First-principles data

bare m-HfO2(-111), reaction Hf(NMe2)4 → Hf(NMe2)3* + NMe2* (dissociative adsorption), 1.31 nm² cell by r²SCAN+rVV10 (remark: this method missed its lab check on barriers; a higher saddle may lie on the way; other bonds change too; the saddle covers only a later part of the step; the saddle covers only part of the step) -> energy barrier of the reverse step 0.35 eV
a 3-atom Sb cluster on bare GaAs(110), lowest flat-lying form by r²SCAN+rVV10 -> shortest Sb-Sb distance in the cluster 2.85 Å, minimum distance to surface As atoms 2.62 Å, Bader net charge on the supported cluster (positive = electron-deficient) 0.17 e, net Hirshfeld spin moment of the cluster 0.9 Bohr magnetons, cluster–substrate binding energy excluding the relaxation of the detached cluster (positive = bound) 3.73 eV
product complex for the gas-phase protonolysis reaction PtF6 + HBr → PtBrF5 + HF, triplet by ωB97M-V//ωB97X-D3(BJ) (remark: not checked against measurements; strong spin-orbit coupling is left out) -> enthalpy relative to the separated reactants at 298 K -192.2 kJ/mol
ordered Ga0.875Al0.125As (#216), Ta_i center, an ordered alloy by HSE06 hybrid DFT (remark: a lower state may be missing; this method missed its lab check) -> highest thermodynamically stable charge state 2 e, minimum stable charge state 0.00 e
ordered Mg0.5Zn0.5Se (#115), Cr_Mg center, an ordered alloy, with the pure elements as reservoirs by rev-vdW-DF2 with HSE06 band edges (remark: not checked against measurements) -> defect formation energy with EF halfway between the VBM and CBM 2.73 eV, preferred defect charge q with the electron chemical potential at mid-gap 0.00 e
aluminium nitride (AlN), (Ga_Al + V_N) complex, net spin 0 μB at charge -1 and 1 μB at charge -2, in a metastable form at charge -1 by r2SCAN meta-GGA (remark: a lower electronic state was found; such barriers missed their lab check, and real ones can be far lower) -> height of the crossing point above the initial-state minimum in the configuration coordinate diagram, electron capture at q = -1 0.06 eV, nonradiative electron capture barrier in the Marcus approximation, charge state -1 before capture 0.06 eV
4H-SiC (P63mc), vanadium (V, which isn't a vacancy) on Si's site next to a vacancy of Si, 4H polytype, charge -1, spin 1, on the hexagonal site of Si and the quasi-cubic site of Si, about Cs symmetry, nucleus: V with 4 C at 1.77 to 2.01 Å, part of the defect, 3.1 Å from the atom with the most spin by HSE06 hybrid DFT (remark: transition-metal guests' couplings missed their lab check; the orbital term is left out, and may be large) -> isotropic part of the ⁵¹V A tensor 0.65 MHz, ⁵¹V anisotropic hyperfine coupling constant b (A∥ = A_iso + 2b) 4.28 MHz
ordered GeSe0.75S0.25 (#2), W_Ge center, an ordered alloy, on the 2i site with 1 S + 2 Se neighbours at a mean 2.53 Å by r²SCAN+rVV10 with HSE06 band edges (remark: a charge may not be stable; such peaks were too low in GaN) -> PL peak position for radiative hole capture by the -1 charge state 0.60 eV
the reaction Pt(CH2CHCH2)(CH2CHCH)* → Pt(CH2CHCH2)* + CH2CHCH* on Si-terminated PtSi(011) (axes b < a < c) by harmonic transition-state theory on rev-vdW-DF2 (remark: this method missed its lab check on barriers; the barrier may be far too high, as the path may not begin at the reactant's lowest pose) -> log10 of the forward rate constant in s⁻¹ at 200 °C 9.1, log10 of the forward rate constant in s⁻¹ at 300 °C 9.8, log10 of the forward rate constant in s⁻¹ at 400 °C 10.2, log10 of the site-normalized backward rate constant in s⁻¹ at unit coverages, 300 °C 6.8
hydroxylated α-cristobalite SiO2(101) (single silanols, 4.9 OH/nm²), Fe atom (in FeHO; bonded to O, and to 2 O of the surface) of the adsorbed product of the step O-Fe(C5H5)* + H2O → O-Fe(OH)* + CpH (earlier: FeCp2 binds at O-H and loses Cp as CpH), coverage 0.61 per nm² by HSE06 ΔSCF on r²SCAN+rVV10 geometries (remark: its lab check passed, but had no case like this; its calibration, in a metal, may not carry over; the product may have lower forms; less sure, as electrons probably drifted into a level that the hole pulls down; about the mean of a spin-split line; functionals disagree widely; less sure for a transition metal in a compound) -> Fe 2p3/2 BE (vs. E_vac of the adsorbate-free surface, one-point calibration to experiment) 716.67 eV
AlH(CH3)2* → AlH(CH3)* + CH3* step on a mixed Al/Ni-terminated NiAl(110) slab carrying 1.2 co-adsorbed iPr-amd per nm², 1.64 nm² cell, iPr-amd: N,N'-diisopropylacetamidinate by rev-vdW-DF2 (remark: this method puts whole depositions too far uphill) -> surface reaction energy ΔE, each adsorbate in its own cell 0.24 eV
a-In–Ga–Zn–O with cation ratio In:Ga:Zn = 4:1:1, In atom (bonded to 5 O; to 6 O without the defect; 2.85 Å from the defect) at an O vacancy with one H 2.6 Å away (charge -1; as H on metal; the missing O was bonded to 3 In and 1 Zn; the metals nearest to the vacant site are Ga at 1.7 Å, In at 1.7 Å, In at 2.5 Å, In at 2.9 Å and Zn at 3.2 Å) by r2SCAN meta-GGA (remark: not checked against measurements; a learned potential made the glass; metals trap two of the electrons, and in HSE06 such forms are almost never as stable as charge +1; without the cell's charged background, about 0.2 eV higher per unit of positive charge; with the core hole its sign may differ) -> In 1s binding energy shift in the initial-state approximation, relative to the In mean in the pristine film 0.36 eV, ΔEB(In 1s, initial state) with respect to the same site in the defect-free cell 0.19 eV
ordered Hf0.5Zr0.5O2 (#7), (N_O + N_O) complex, polar orthorhombic phase, Hf and Zr in alternate (001) planes, charge +1, spin 1/2, on the O site with 1 Hf and 2 Zr at a mean 2.11 Å and the O site with 1 Hf and 2 Zr at a mean 2.11 Å, about C1 symmetry, nucleus: Hf with 6 O at 2.05 to 2.23 Å and 2 N at 2.16 to 2.90 Å, 2.16 Å from the atom with the most spin by HSE06 hybrid DFT (remark: the isotropic part lacks core polarization) -> hafnium-177 hyperfine interaction tensor eigenvalue closest to zero -3.83 MHz, principal component of A(¹⁷⁷Hf) with the second-largest magnitude -5.88 MHz, ¹⁷⁷Hf principal hyperfine coupling constant (largest in magnitude) -6.15 MHz
non-crystalline In-Ga oxide of metal composition In:Ga = 2:1, In atom (bonded to 6 O; 3.85 Å from the defect) at an O vacancy holding one H (charge +1; as H on metal; the missing O was bonded to 2 In and 2 Ga; nearest metals Ga at 2.0 Å, In at 2.0 Å, In at 2.2 Å, Ga at 2.5 Å and Ga at 3.7 Å) by r2SCAN meta-GGA (remark: not checked against measurements; a learned potential made the glass; without the cell's charged background, about 0.2 eV higher per unit of positive charge; with the core hole its sign may differ) -> In 1s binding energy shift in the initial-state approximation, relative to the In mean in the pristine film -0.16 eV, ΔEB(In 1s, initial state) with respect to the same site in the defect-free cell 0.05 eV
amorphous In-Ga oxide (In:Ga = 1:2), Ga atom (bonded to 5 O; 2.59 Å from the defect) at an O vacancy holding one H (charge -1; as H on metal; the missing O was bonded to 2 Ga; nearest metals Ga at 1.4 Å, Ga at 1.7 Å, Ga at 2.6 Å, In at 2.9 Å and In at 3.5 Å) by LAK on r²SCAN geometries (remark: such values missed their lab check; a learned potential made the glass; metals trap two of the electrons, and in HSE06 such forms are almost never as stable as charge +1) -> ⁷¹Ga C_Q 19.2 MHz
beryllium-doped SiGe (F-43m) with a dopant concentration of 7.3×10²⁰ atoms/cm³ (3.12% of the silicon replaced), ordered alloy, periodic array of neutral dopants, at the undoped r2SCAN lattice, no spin-orbit coupling by r2SCAN meta-GGA (remark: not checked against measurements) -> L-valley energy relative to the conduction band minimum in the undoped host 0.421 eV, change from undoped to doped in the band-edge-referenced energy of the L conduction valley 0.012 eV
non-crystalline HfO2 layer over a non-crystalline SiO2 underlayer, O atom (bonded to 3 Hf at 2.06 to 2.12 Å; 3.6 Å from the defect's centre; 2.0 Å into the amorphous HfO2 from the interface) at an O vacancy with added H (charge +1; at the interface) in a stack by HSE06 hybrid DFT (remark: one small model of the interface) -> ground-state intrinsic atomic orbital (IAO) charge on the oxygen atom -0.78 e
Si vacancy–H complex near the Si4O5N2/Si(001) interface, 1.0 Å into the Si from interface 1 by r2SCAN meta-GGA (remark: one site in one model; the defect moves or rebonds away from this site; not checked against measurements) -> binding energy with respect to the hydrogen interstitial 5.5 Å deep in the silicon (positive when bound) for a Fermi level at the silicon conduction band edge 2.20 eV
gallium mononitride (GaN), (Li_Ga + Sc_Ga) complex, charge 0, spin 1, about Cs symmetry, nucleus: Ga with 4 N at 1.93 to 1.95 Å, 1.95 Å from the atom with the most spin, mean of 2 alike by PBEsol on HSE06 geometries (remark: the isotropic part lacks core polarization) -> ⁶⁹Ga isotropic hyperfine coupling -36.9 MHz, b(⁶⁹Ga) (axial hf term, A∥ = a + 2b) 1.10 MHz
ordered In0.125Al0.875N (#8), Na_In center, an ordered alloy by HSE06 hybrid DFT (remark: a charge may not be stable; the host's gap may be too narrow) -> donor level (1+/0) above Ev 0.88 eV, donor ionization energy (1+/0) 3.66 eV
substitutional nitrogen impurity (N_O) in an amorphous oxide of Ga and Zn in the atomic ratio 5:1, mean over sites by HISS (remark: a learned potential made the glass; not checked against measurements, and a related check on crystals missed) -> transition level (1+/1-) below Ec 2.02 eV, transition level (1+/1-) above Ev 2.38 eV
Ru(0001), with a quarter layer of O in hcp hollows (2×2), C atom (bonded to H and C, and to 2 Ru of the surface; one of 2 alike) of intact adsorbed C2H2, coverage 0.99 per nm² by RPBE ΔSCF on r²SCAN+rVV10 geometries (remark: not checked against measurements) -> vacuum-referenced C 1s binding-energy shift ΔEb (adsorbate-free work function φ added) from C attached to H and C in gaseous C2H2 -2.81 eV
Ni substituted on the Si site at the CoSi2 (fluorite) Σ5 (310)[001] symmetric tilt boundary, 1.12 solute atoms per nm² by r2SCAN meta-GGA (remark: not checked against measurements; a lower structure may exist) -> segregation energy at the most favourable site relative to the corresponding bulk CoSi2 site, negative if bound -1.57 eV
c-boron nitride, Ar_i center, in the growth that favours it most, with chemical potentials relative to the elements of 0 eV for Ar by r²SCAN with HSE06 band edges (remark: a lower state may be missing; not checked against measurements) -> formation energy at the VBM for charge state +1 21.92 eV, defect formation energy with EF halfway between the VBM and CBM 24.82 eV
Ge(111), with one H on each top Ge atom, etch step (*Ge)SiH(OH)2 → *GeH + Si(OH)2(g) (Si(OH)2 leaving), 1.25 nm² cell by r²SCAN+rVV10 (remark: this method missed its lab check on desorption) -> reaction energy to separated products 1.94 eV, E_des of the gaseous product 0.23 eV
ruthenium monoaluminide (RuAl) (#221), In_Al center, rich limits set by the pure elements or spontaneous vacancies, ignoring other compounds by PBEsol on r²SCAN geometries (remark: not checked against measurements) -> solution energy of In under Ru-rich conditions, relative to bulk In 0.71 eV, solution energy of In under Al-rich conditions, relative to bulk In 1.97 eV
adsorbed P(CH3)3 on the Al/Cu-terminated (001) facet of the η2 phase of CuAl (lattice parameters a > c > b) by rev-vdW-DF2 (remark: this method missed its lab check) -> adsorption energy, with more negative values meaning stronger binding -1.37 eV, formation energy relative to CH4(g), PH3(g) and H2(g) -0.02 eV
amorphous Si3N4 with 4.3 NH2 and 4.3 NH per nm², etch step (*N)3SiF + HF(g) + H2O(g) → (*N)2SiF2 + *NH + H2O(g) (HF breaking the Si-N back bond, with H2O as the proton's relay), at the Si that starts bonded to F at 1.61, N at 1.74, N at 1.74 and N at 1.75 Å, whose 1.74 Å bond breaks, 1.16 nm² cell by transition-state theory on RPBE//r²SCAN+rVV10 (remark: r2SCAN+rVV10 missed its lab check on barriers; a higher saddle may lie on the way; a lower path may exist; its edge-sharing tetrahedra may be unusually reactive; one patch of a glass that a learned potential made; one site of one small amorphous model; the surface is metastable, as it has a lower form) -> log10 of the rate constant in s⁻¹ for reaction from the adsorbed state at 25 °C -22.6, log10 of the rate constant in s⁻¹ for reaction from the adsorbed state at 250 °C -7.0
a-In–Ga–Zn–O with cation ratio In:Ga:Zn = 1:3:6, Zn atom (bonded to 4 O at 1.98 to 2.01 Å), defect-free, quenched sample 6 by LAK on r²SCAN geometries (remark: such values missed their lab check; a learned potential made the glass) -> C_Q (e²qQ/h) of ⁶⁷Zn 35.3 MHz
sapphire (aluminum(III) oxide), (Ga_Al + Zn_Al) complex, charge 0, spin 1/2, about C1 symmetry, nucleus: O with 3 Al at 1.84 to 1.92 Å and 1 Zn at 2.16 Å, 2.66 Å from the atom with the most spin by HSE06 hybrid DFT (remark: HSE06, which gave the structure, may spread the hole too far) -> ¹⁷O A-tensor eigenvalue of smallest magnitude 1.69 MHz, ¹⁷O A-tensor eigenvalue of intermediate magnitude 1.94 MHz, largest-magnitude principal value of the ¹⁷O hyperfine tensor -18.1 MHz, A_iso^core(¹⁷O) 5.31 MHz
non-crystalline GeS2, reaction Ge-S + HCl → Ge-Cl + H-S of one molecule with one Ge-S bond, at one 2.21 Å bond picked as typical, with the attacked Ge bonded to 4 S, and the leaving S to 2 Ge at an angle of 98° to the bond by r²SCAN+rVV10 (remark: a learned potential made the glass; leaves out any barrier to the bond's final parting) -> change in zero-point energy from the isolated gas molecule and empty glass to the transition state 0.00 eV
near-interfacial V_O in an amorphous Y2O3/SiO2 bilayer, both layers amorphous, 1.7 Å into the amorphous Y2O3 from interface 1, at a site bonded to 4 Y by TASK (remark: one site in one model; a metastable level in HSE06; not converged with the cell's size; a lower structure may be missing; the same calculation in HSE06 missed its lab check) -> (+2/+1) charge transition level above the a-Y2O3 VBM 3.66 eV